Simulation summary

r²SCAN run on InGaZnO4 in the amorphous state, O atom (bonded to 2 In and 1 Zn; 3.61 Å from the defect) at an O vacancy holding one H (charge -1; as H on metal; the missing O was bonded to 3 In and 1 Ga; nearest metals In at 2.1 Å, In at 2.3 Å, Ga at 2.4 Å, In at 2.6 Å and Ga at 3.7 Å) (remark: not checked against measurements; a learned potential made the glass; metals trap two of the electrons, and in HSE06 such forms are almost never as stable as charge +1; without the cell's charged background, about 0.2 eV higher per unit of positive charge; with the core hole its sign may differ) finished: initial-state O 1s core-level binding energy shift relative to the O average in the defect-free film = -0.42 eV, change in the atom's initial-state O 1s binding energy on introducing the defect = -0.01 eV